DFT results

PBEsol predicts that a Ge_Si center in orthorhombic NiSiTi (Pnma, #62) (1 in every 8 substituted) has a substitutional energy of 0.50 eV. HSE06 predicts that Mg2SnS3 (Immm) has a calculated widest DOS gap near the Fermi level EF of 1.638 eV and a calculated energy of the lowest unoccupied state relative to the highest occupied state of 1.638 eV.